[DD-r2SCAN] diamond cubic Si (Fd-3m), B on Si's site next to interstitial Si, net spin 0 μB at charge +1 and 1 μB at charge 0 (remark: one charge is never the lowest (negative U); such values missed their lab check): vertical electron photoionization energy of the defect in charge state 0 = 0.94 eV, vertical emission energy for radiative capture of a hole by the defect in charge state 0 = 0.21 eV